| Crystal | Symmetry | Case | Theory | WF [eV] |
|---|---|---|---|---|
| orthorhombic Y₂PdGe | Amm2, #38 | (1 1 0) surface, 11.5 Å slab | hybrid DFT (HSE06) | 3.74 |